orthorhombic HfMoSi(210) slab (Pnma, no. 62) by r²SCAN (remark: on (210), next to Hf and Mo) -> r2SCAN energy of NH3 fragments coadsorbed on neighboring sites -2.45 eV